## bare monoclinic ZrO2(001), surface Zr atom (bonded to 6 O, and to O of the adsorbate; 1.1 Å below the adsorbate-free surface's top heavy atom) beside reacted acetylacetone (enol) (split into C5H7O2 (on Zr) and H (on O)), coverage 0.93 per nm²
HSE06 ΔSCF on r2SCAN+rVV10 geometries results
remark: its lab check passed, but had no case like this; the surface is metastable, as it has a lower form; other products may be lower; less sure for a transition metal in a compound
XPS chemical shift of Zr 3d5/2 from the substrate component: -0.06 eV